Calculated properties

1. Cr2Ni2C (space group R-3m), on the lattice of Cr2Rh2C: PBEsol density of states within about 0.2 eV of the Fermi level 1.369 states/eV per atom, spin polarisation near the Fermi level -14.56 %, largest spin moment on one atom 0.358 μB
2. face-centered cubic Ta: PBEsol density of states within about 0.2 eV of the Fermi level 1.200 states/eV per atom, mean Fermi velocity 5.758 10⁵ m/s
3. tetragonal TaCrAl6 (space group P4/mmm, tetragonal): TM density of states within about 0.2 eV of the Fermi level 0.235 states/eV per atom, spin polarisation near the Fermi level -17.38 %, largest spin moment on one atom 1.652 μB
4. trigonal La2Cu6In (space group P-3m1, trigonal), constrained to the La2Cu6Al lattice: r²SCAN density of states within about 0.2 eV of the Fermi level 0.498 states/eV per atom